## LiCu2Al (Fm-3m)
PBEsol results
electron-phonon-coupling-weighted log-average phonon energy: 17.8 meV
twice the first moment of the Eliashberg function α²F(ω): 184 meV²

## CsBiSn2O6 (P4/mmm)
PBE results
magnetic moment: 0.00 μB/atom

## Ag2CuAsS4 (Pmn21)
HSE06 results
calculated minimum direct band gap: 1.22 eV

## Sc2SiCl2 (P-3m1)
HSE06 results
calculated E_g: 0.00 eV